DFT results

Calculations on the (110) surface of IrCoAl2 (space group Fm-3m) (12.4 Å film) with LDA (remark: doubtful: it includes the strain energy of another functional's geometry) yield a surface formation energy of 2.5 J/m². Calculations on a (0001)-oriented ε-indium sulphide surface (6.0 Å thick) with PBEsol+D3(BJ) (remark: doubtful: it includes the strain energy of another functional's geometry) yield a surface formation energy of 0.6 J/m². With MACE-MPA-0 (machine-learned potential), we obtain for a (110)-oriented AlB2P3 surface (space group Cmc2_1) (5.2 Å thick) a surface formation energy of 0.8 J/m². Calculations on a (110)-oriented Ta5As4 surface (space group I4/m) (13.8 Å thick) with r²SCAN (remark: doubtful: it includes the strain energy of another functional's geometry) yield a surface formation energy of 1.1 J/m².